Simulation summary

Q: What does LAK with a full core hole on r2SCAN geometries give for the O atom (of those within 4 Å) whose 1s level changes most at an O vacancy (charge 0) in a-In-Ga-O (cation ratio In:Ga = 3:1) (remark: such values missed their lab check; a learned potential made the glass; some sites may ionize in a larger cell; some sites aren't minima in HSE06; some sites include a lasting rearrangement of the glass)?
A: The change in centroid energy of an atom's O K-edge absorption on introducing the defect, average of 28 sites is -0.05 eV, the O K-edge XAS center-of-mass shift relative to the same atom with no defect (bottom of the range over 28 sites) is -0.45 eV, the defect-induced shift of the O K-edge XAS centroid for the same atom (highest of 28 sites) is 0.36 eV, the spread (1 s.d.) of the shift in the centre of gravity of the O K-edge absorption among 28 sites is 0.16 eV, the O K-edge XAS center-of-mass shift vs. the same atom with no defect (avg. of the 10 sites with 2 O–In and 1 O–Ga bonds) is -0.05 eV and the O K-edge XAS center-of-mass shift vs. the same atom with no defect (avg. of the 3 sites with 2 O–In and 2 O–Ga bonds) is -0.09 eV.